First-principles data

* Cs4N6BrCl (space group Cmmm, no. 65): DFT (PBEsol) Cs2N3Br–Cs2N3Cl mixing energy (P4/mbm endmembers as reference) 1.496 meV per atom